Computed values

formula & symmetry & system & theory & remark & work function [eV] & observed \\
\hline
MgIn & P4/mmm & (110) surface, 13.7 Å film & DFT-PBEsol & - & 3.98 & - \\
TiMoC(11-20) surface & No. 156 & 7.5 Å film & RPBE & - & 3.38 & - \\
PdAuSn8(010) surface & No. 21 & 17.3 Å film & DFT (LDA) & - & 4.12 & - \\
CrWMo2As4I4 & - & freestanding sheet & revPBE & doubtful & 3.22 & - \\
ordered Sn0.5Ge0.5Te1.5Se0.5 & - & freestanding sheet & DFT-r2SCAN & - & 5.29 & - \\
TiSiGe(100) surface & No. 12 & 6.9 Å film & DFT (LDA) & - & 4.36 & - \\
ZrWSi & Ima2 & (010) surface, 12.5 Å film & PW91 & - & 3.06 & - \\
Zn2NCl & No. 156 & freestanding sheet, 2 layers & PBEsol+D3 & doubtful & 3.67 & - \\
triiron aluminide (Fe3Al) & - & film with its surfaces parallel to the (110) planes, about 8 Å thick, with Ru for the outermost Fe & DFT-PBEsol & - & 4.82 & - \\
TiTa(010) surface & No. 65 & 4.6 Å film & DFT-PBE & - & 4.42 & - \\
hcp ruthenium(10-10) surface & No. 194 & 9.4 Å film & DFT-PBE & - & 4.76 & work function 4.6 eV (single crystal, (10-10) face, recommended from several methods) \\
merenskyite (palladium ditelluride) & - & (10-10) facet, 7.1 Å film & WC & - & 4.80 & - \\
Ta3CrTe7Se & - & freestanding sheet & DFT (LDA) & doubtful & 4.74 & - \\
MoGeSi(110) surface & No. 107 & 9.3 Å film & DFT-PBE & - & 4.24 & - \\
AlB2 & - & (11-20) film, about 8 Å thick & DFT-PBEsol & - & 4.90 & - \\
B1 lanthanum monoselenide(001) surface & - & 12.2 Å film & DFT-PBE & - & 2.46 & - \\
Y2Pd2Pb(100) surface & No. 127 & 3.9 Å film & DFT-r2SCAN & - & 3.48 & - \\
PtSeTe(010) surface & No. 8 & 7.8 Å film & DFT-PBEsol & - & 4.92 & - \\
L12 VPt3(111) surface & - & 9.0 Å film & DFT-r2SCAN & doubtful & 5.24 & - \\
C & R-3m & sheet, 1 layer & DFT-PBE & - & 4.40 & C (graphene): work function 4.5 eV (monolayer, pristine, undoped) \\
ordered W0.5Mo1.5N(100) surface & No. 44 & 8.4 Å film & DFT-PBEsol & - & 4.12 & - \\
Li3InGa(11-20) surface & No. 160 & 11.5 Å film & DFT-PBE & - & 3.88 & - \\
IrSn2(111) surface & No. 225 & 3.7 Å film & DFT (LDA) & - & 4.42 & - \\
Si2CGe(11-20) surface & No. 156 & 5.1 Å film & DFT-r2SCAN & - & 5.09 & - \\